Calculated properties

We ran HSE06 (relaxed in HSE06) on the nitrogen-on-oxygen substitutional defect in InGaZnO₄ (amorphous, low density, 5.24 g/cm³) (at an O site originally bonded to Ga at 1.80 Å, Ga at 1.87 Å, Zn at 1.95 Å, Fermi level at the conduction band minimum, against ½N2 and ½O2) (remark: a learned potential made the glass; not checked against measurements, and a related check on crystals missed; one site in one model) and found that its formation energy in charge state +1 is 6.12 eV, its formation energy in charge state 0 is 4.63 eV and its formation energy in charge state -1 is 4.04 eV.
When the dissociation of Ti(cyclo[CCHCHCHCHCH])* into Ti* and cyclo[CCHCHCHCHCH]* on the N/Ti-terminated TiN(100) surface is calculated with harmonic transition-state theory on r²SCAN+rVV10//rev-vdW-DF2 (remark: the same calculation in rev-vdW-DF2 missed its lab check on barriers; no saddle was found on the path), the log10(k_f/s⁻¹) at 200 °C is -7.4, the log10(k_f/s⁻¹) at 300 °C is -3.6 and the log10(k_f/s⁻¹) at 400 °C is -1.0.